Computed values

Calculations on Br_Se in Hf6CoSe2 (P31m, #157) (1 in 6) with r2SCAN yield an electronic density of states near the Fermi level (within about 0.4 eV) of 0.580 states/eV per atom.
Calculations on neutral V_Co in CoCuAl4 (P3m1, #156) (24-atom cell) with HSE12 yield an electronic density of states near the Fermi level (within about 0.4 eV) of 0.258 states/eV per atom, a spin polarization around the Fermi energy of -0.70 %, a cell spin magnetic moment of 3.123 Bohr magnetons and a max. atomic spin moment m_s of 1.244 Bohr magnetons.
Calculations on neutral V_Mo in TiTaWMo (F-43m, #216) (32-atom cell) with r2SCAN+SOC yield an electronic density of states near the Fermi level (within about 0.4 eV) of 1.169 states/eV per atom.
Calculations on a neutral Zr vacancy (site 2 of 3) in Zr5Ru (P4/mmm) (24-atom cell) with HSEsol yield an electronic density of states near the Fermi level (within about 0.4 eV) of 0.869 states/eV per atom.